First-principles data

At the HSE06 level, monoclinic Ag₂S₃SeSnZn in Cm shows a theoretical band gap of 1.1 eV.

At the DD-RSH-CAM with spin-orbit coupling level, rhombohedral B₃O₉ScSr₃ in R-3 shows a theoretical band gap of 8.9 eV.